DFT results

| Formula | Case | Method | Remark | Result |
|---|---|---|---|---|
| Si(100)-(2×1), with one Cl on each dimer atom | etch step (*Si)2(*SiCl)Si• + IF5(g) → (*Si)2(*SiCl)SiF + IF4(g) (the dangling bond taking F from IF5), 1.18 nm² cell | rev-vdW-DF2//r²SCAN+rVV10 | not checked against measurements | adsorption energy before reaction (negative if bound) -0.23 eV; reaction energy (from the separated reactants to the separated products) -1.91 eV |
| α-cristobalite SiO2(101) with 4.9 single silanols per nm² | reaction O-SiH(NMe2)2* + H2O → O-SiH(NMe2)(OH)* + HNMe2 (co-reactant's ligand exchange; following O-H* + SiH(NMe2)3 → O-SiH(NMe2)2* + HNMe2; the grafted Si is bonded to one O of the surface), 1.63 nm² cell | RPBE//r²SCAN+rVV10 | not checked against measurements | adsorption energy before reaction (negative if bound) -0.16 eV; reaction energy (from the separated reactants to the separated products, at the best site found) -0.77 eV |